DFT results

Cu4In3AuSn4 (I-42m) by SevenNet-0 (machine-learned potential) => mean atomic volume 21.6 Å3/atom